First-principles data

Compound; Symmetry; System; Method; Result
CaLa4N4; I4/m, tetragonal; -; DFT-r2SCAN; bulk modulus K 82 GPa
Ba3O; R-3, rhombohedral; -; DFT-r2SCAN; enthalpy of formation -1.2 eV/atom
ZnBe2S3; Cc; (33-1) surface; DFT-r2SCAN; specific surface energy 0.6 J/m²
LaSc2N3; P-3m1; (10-11) surface; DFT-r2SCAN; specific surface energy 0.9 J/m²